{"formula": "HfSnPt2S8", "sg": "P2/m", "xc": "rVV10", "mean density of states in a window of roughly ±0.4 eV centred on EF [states/eV per atom]": 0.200}
{"formula": "tetragonal CH4Bi2O", "sg": "No. 113", "case": "under 3 GPa", "xc": "vdW-DF3-opt1", "mean density of states in a window of roughly ±0.4 eV centred on EF [states/eV per atom]": 0.181}
{"formula": "tetragonal LiFe2B2", "sg": "No. 139", "xc": "GGA-PBEsol", "mean density of states in a window of roughly ±0.4 eV centred on EF [states/eV per atom]": 0.501, "highest Gamma-point phonon wavenumber of the calculated cell [cm⁻¹]": 769.4, "maximum spin magnetic moment on a single atom [μ_B]": 1.562, "MAE (positive for easy axis) [meV/atom]": 0.088, "MCA energy density (+ easy axis, − easy plane) [MJ/m³]": 1.512, "orbital part of the moment on the most strongly magnetic element [μ_B]": 0.047}
{"formula": "rhombohedral Sn4P5N3", "sg": "No. 146", "xc": "GGA-PBEsol", "mean density of states in a window of roughly ±0.4 eV centred on EF [states/eV per atom]": 0.247}